Compound  Space group  Case  Functional  Remark  Substitutional energy [eV]
ordered CdS0.2Te0.8  No. 8  In-on-Cd substitution (In_Cd) (site 1 of 5), 1-in-15 replacement  DFT (r2SCAN)  doubtful  0.92
NbIr4Al5  No. 123  Cd-on-Al substitution (Cd_Al) (site 3 of 3), 1-in-20 replacement  hybrid DFT (HSE06)  -  2.93
Ge5Si  P31m  Al substituting for Si, 1 in 6  rev-vdW-DF2  doubtful  -0.11
Cs2CuAuCl6  I4/mmm  O substituting for Cl (next to 1 Au), 1 in 18  SevenNet-l3i5 (machine-learned potential)  -  1.01
Ti2InN  P63/mmc  Cd substituting for In, 1 in 8  PET-OMAD-S (machine-learned potential)  -  0.32
Ba4GeP  No. 123  As-on-P substitution (As_P), 1-in-4 replacement  PET-MAD-S 1.6 (machine-learned potential)  -  -0.22
WFePt2  No. 123  Mo-on-W substitution (Mo_W), 1-in-8 replacement  MACE-MPA-0 (machine-learned potential)  -  -0.25
Cu2ZrTe3  No. 12  Br-on-Te substitution (Br_Te) (next to 2 Cu and 2 Zr), 1-in-12 replacement  DFT-PBEsol  doubtful: it relaxed to a cell whose proportions differ from the given one's by over 8%  -0.10
TiW7  No. 229  Zr-on-Ti substitution (Zr_Ti), 1-in-4 replacement  r2SCAN+SOC  doubtful: it includes the strain energy of another functional's geometry  0.90
hexagonal GeSb4Te7  No. 164  Mg-on-Sb substitution (Mg_Sb) (site 1 of 2), 1-in-16 replacement  DFT (LDA)  doubtful: it includes the strain energy of another functional's geometry  -1.45
Ga5AlP6  No. 25  Se-on-P substitution (Se_P) (site 1 of 4), 1-in-12 replacement  DFT (r2SCAN)  -  0.92
Pt5S2Se3Te5  No. 156  P-on-Te substitution (P_Te) (site 4 of 5), 1-in-15 replacement  PET-OMat-S (machine-learned potential)  doubtful: it includes the strain energy of another functional's geometry  0.41
BaInP  No. 62  Se-on-P substitution (Se_P), 1-in-8 replacement  PET-OMat-S (machine-learned potential)  -  -0.94
TaMo3Se8  No. 25  Cl-on-Se substitution (Cl_Se) (site 3 of 4), 1-in-16 replacement  rev-vdW-DF2  doubtful: it includes the strain energy of another functional's geometry  0.12
Mg2AgInS4  No. 121  Sb-on-Mg substitution (Sb_Mg), 1-in-10 replacement  hybrid DFT (HSE06)  doubtful: it includes the strain energy of another functional's geometry  5.36
scheelite-type SrMoO4  No. 88  Ag-on-Sr substitution (Ag_Sr), 1-in-4 replacement  DFT (LDA)  doubtful: it includes the strain energy of another functional's geometry  8.82